Calculated properties

When orthorhombic Li2NiMn2O5 (lithium nickel manganese oxide) (#71) is calculated with r2SCAN+U, the density is 4.77 g/cm3 and the energy above the convex hull of competing phases is 103 meV/atom.
When hexagonal intermetallic BaHgTl (#194) is calculated with DFT-r2SCAN, the density is 9.01 g/cm3, the energy above the convex hull of competing phases is 25 meV/atom, the cohesive energy per atom is 2.05 eV atom⁻¹ and the electronic DOS g(E_F) is 0.56 per eV per atom.
We ran DFT-r2SCAN on orthorhombic YNi3B (yttrium nickel boride) (#74) and found that its density is 6.79 g/cm3, its energy above the convex hull of competing phases is 30 meV/atom, its cohesive energy per atom is 5.31 eV atom⁻¹ and its electronic DOS g(E_F) is 0.51 per eV per atom.
We ran r2SCAN+rVV10 on monoclinic Br1 Nb1 S1 (#11) and found that its density is 5.14 g/cm3, its energy above the convex hull of competing phases is 66 meV/atom, its cohesive energy per atom is 4.99 eV atom⁻¹ and its electronic DOS g(E_F) is 0.34 per eV per atom.
When cubic RbPbBr3 (#221) is calculated with r2SCAN+rVV10, the density is 4.37 g/cm3, the energy above the convex hull of competing phases is 85 meV/atom and the cohesive energy per atom is 3.05 eV atom⁻¹.
When FeI3 (C2/m) is calculated with r2SCAN+rVV10, the density is 5.22 g/cm3 and the cohesive energy per atom is 2.61 eV atom⁻¹.
When orthorhombic I1 In1 Te1 (#31) is calculated with r2SCAN+rVV10, the density is 5.22 g/cm3, the energy above the convex hull of competing phases is -22 meV/atom and the cohesive energy per atom is 2.73 eV atom⁻¹. Measurements on I1 In1 Te1 (monoclinic, P21/c) find a density of 5.07 g/cm³ (experimental density, not X-ray).
When monoclinic KScBr4 (potassium scandium bromide) (#15) is calculated with DFT-r2SCAN, the density is 3.22 g/cm3, the energy above the convex hull of competing phases is 37 meV/atom and the cohesive energy per atom is 3.65 eV atom⁻¹.
We ran DFT-r2SCAN on orthorhombic intermetallic LaAgAu (#62) (spin polarisation off) and found that its density is 10.17 g/cm3, its cohesive energy per atom is 4.04 eV atom⁻¹ and its electronic DOS g(E_F) is 0.609 per eV per atom.
We ran DFT-PBE on rhombohedral SrZrN2 (strontium zirconium nitride) (#166) and found that its density is 5.84 g/cm3 and its cohesive energy per atom is 5.90 eV atom⁻¹.
We ran DFT-r2SCAN on AgIn3Bi (P4/nmm) and found that its density is 8.09 g/cm3, its energy above the convex hull of competing phases is 40 meV/atom, its cohesive energy per atom is 2.50 eV atom⁻¹ and its electronic DOS g(E_F) is 0.36 per eV per atom.
When MnFe2Ir2Pt (P4/mmm) is calculated with DFT-PBE, the density is 15.17 g/cm3, the energy above the convex hull of competing phases is 40 meV/atom, the cohesive energy per atom is 5.84 eV atom⁻¹ and the electronic DOS g(E_F) is 0.81 per eV per atom.